Calculated properties

At the r²SCAN level, Ta5AuS (space group F-43m) shows a density of states at the Fermi level of 0.50 per eV per atom. At the r²SCAN level, NaAg2IrCl6 (space group R-3) shows a zz component of the Cl electric-field-gradient tensor in its principal axis system of 17.2 ×10²¹ V/m², a chlorine electric field gradient (EFG) asymmetry parameter of 0.38, a magnitude of the Cl quadrupole coupling constant of 33.9 MHz and a highest Cl NQR frequency of 17.4 MHz. At the r²SCAN+rVV10 level, AgGaI3Br (space group P1) shows an average Bader volume per Ag atom of 25.1 Å3, an average Bader volume per Ga atom of 14.7 Å3, an average Bader volume per I atom of 47.0 Å3 and an average Bader volume per Br atom of 39.1 Å3. According to r²SCAN+rVV10, SrLaAuTe3 (space group Cmcm) has a ΔE(VB1–VB2) of 0.00 eV. According to r²SCAN, La3Rh2B2N3 (space group I4/mmm) has an unscreened free-electron (Drude) plasma energy of 3.74 eV, a lowest unscreened intraband plasma energy over electric-field directions of 3.08 eV, a lowest plasmon energy of 12.06 eV, a total solar absorptance of an opaque surface of 60 %, a fraction of daylight transmitted by a 10-nm-thick film of 35 % and a hyperbolic window width of 0.14 eV. At the r²SCAN level, BaInSn (space group P6_3/mmc) shows an elastic tensor component C11 of 71.4 GPa, an elastic tensor component C12 of 22.4 GPa, an elastic tensor component C13 of 25.4 GPa, an elastic tensor component C33 of 36.3 GPa and an elastic tensor component C44 of 29.6 GPa. According to r²SCAN+rVV10, Bi2CuTiS5 (space group Cmc2_1) has a magnetisation μ0M of 0.027 T and a spin polarization at the Fermi level of 44 %. According to r²SCAN, CaIrIn4 (space group Pmma) has a L* value of 83, an a* of -2, a b* of 0.00 and a chroma (C*ab) of 2. According to r²SCAN, SrNi3Au2 (space group P6/mmm) has a mean atomic volume of 17.1 Å³/atom. According to r²SCAN shifted to the HSE06 gap + SOC, Bi2SnSe4 (space group Cmcm) has a n(0) of 4.89, an electronic contribution to the dielectric constant of 23.9, a n at 589 nm of 4.56, a long-wavelength Δn of 1.073, a double refraction for 589 nm light of 0.503 and an E_onset (direct absorption, α = 1/μm) of 0.62 eV. According to r²SCAN, TaW (space group P4/nmm) has an E_form of -0.08 eV per atom. According to r²SCAN+rVV10, TiBi4 (space group Ibam) has a (ρλ)_max (worst transport axis) of 26.0 ×10⁻¹⁶ Ω m².